Computed values

Compound  Case  Method  Remark  Result
a-SiO₂ terminated by OH at an areal density of 4.1 nm⁻²  band of the umbrella of CH3 bonded to N (2 modes per cell) at the reacting site after the step O-H* + SiMe3(NMe2) → O-SiMe2(NMe2)* + CH4, 1.5 nm² surface cell  r2SCAN+rVV10  such values missed their lab check in r2SCAN+rVV10; one small patch, and a learned potential made the glass; noisy force constants; the product may have lower forms  intensity-weighted average harmonic wavenumber 1449 cm^-1; harmonic frequency ω of the deuterated analog (D for H) 1093 cm^-1
H/Si(001)-(2×1) (fully covered apart from the reacting sites)  band of the Ge-H stretch of GeH bonded to Ge and two Si (one mode per cell) at the reacting site after the step SbH3(g) → SbH2* + H* (at the two atoms of one dimer (bare Ge and bare Ge)), 2.4 nm² surface cell  rev-vdW-DF2  the product may have lower forms  harmonic frequency 1971 cm^-1
β-Si₃N₄(0001) surface terminated with 6.0 NH₂ and 6.0 NH per nm²  band of the N-H stretch of NH bonded to Mo and N (mixed with the antisymmetric N-H stretch of hydrogen-bonded NH2 bonded to N; one mode per cell) at the reacting site after the step N-MoF5* + N2H4 → N-MoF4(NHNH2)* + HF (earlier: MoF6 binds at N-H and loses F as HF; one surface proton had also moved), 1.5 nm² surface cell  r2SCAN+rVV10  such values missed their lab check in r2SCAN+rVV10; the product may have lower forms  harmonic frequency 3500 cm^-1; harmonic frequency ω of the deuterated analog (D for H) 2566 cm^-1